DFT results

PbSnTe<sub>2</sub> (P4/mmm, #123) (uniaxial strain ∥ [100]: -0.75%) was studied in vdW-DF, where its energy relative to the unstrained cell equals 0.211 meV/atom and its uniaxial stress, positive in tension equals -0.300 GPa.
Within revPBE, hexagonal lanthanum sesquioxide (+3% (0001) biaxial strain) is found to have an energy relative to the unstrained cell of 18.43 meV/atom and a mean in-plane stress, positive in tension of 5.523 GPa.
Sn<sub>3</sub>Ge<sub>3</sub>Si<sub>4</sub> (Imm2, #44) (-0.75% (001) biaxial strain) was studied in MACE-MPA-0 (machine-learned potential), where its energy relative to the unstrained cell equals 0.653 meV/atom and its mean in-plane stress, positive in tension equals -0.559 GPa.
In<sub>3</sub>AsSb<sub>2</sub> (Imm2, #44) (+2.25% (001) biaxial strain) was studied in GGA-PBE, where its energy relative to the unstrained cell equals 5.857 meV/atom and its mean in-plane stress, positive in tension equals 1.197 GPa.
Within MACE-MPA-0 (machine-learned potential), HfZrW<sub>4</sub> (F-43m, #216) (+4.5% biaxial strain parallel to (001), zero out-of-plane strain) is found to have an energy relative to the unstrained cell of 108.4 meV/atom and a mean in-plane stress, positive in tension of 18.50 GPa.
CsCu3S2 (P-3m1) (-1.5% uniaxial strain along [1-100]) was studied in PET-MAD-S 1.6 (machine-learned potential), where its energy relative to the unstrained cell equals 0.220 meV/atom and its uniaxial stress, positive in tension equals -0.162 GPa.
Within PET-OMat-S+D3(BJ) (machine-learned potential), Sc<sub>3</sub>GaN<sub>4</sub> (R-3m, #166) (uniaxial strain ∥ [11-20]: +1.5%) is found to have an energy relative to the unstrained cell of 2.332 meV/atom and a uniaxial stress, positive in tension of 4.546 GPa.
Within rigid-ion Morse (force field), corundum-type chromium sesquioxide (-0.5% (11-20) biaxial strain) is found to have an energy relative to the unstrained cell of 0.609 meV/atom and a mean in-plane stress, positive in tension of -2.009 GPa.